DFT results

Mn3Pt2Fe3 [R-3m]
functional: HISS
remark: not the ground state; doubtful: the run may have ended in a false, metastable or unconverged electronic or spin state
magnetization M: 2.3 μ_B/atom